Calculated properties

## VWAl in P3m1
MS-PBEl results
heat of formation: -0.16 eV atom⁻¹

## CdCu7O8 in P3m1
r2SCAN results
volume per atom: 11.7 Å3/atom